Simulation summary

We ran r²SCAN on PtScGe in Pnma and found that its E$_f$ is -1.15 eV/atom.

When CuCaSb in P6$_3$/mmc is calculated with r²SCAN, from the Fermi surface, the mean plasma frequency is 0.38 eV.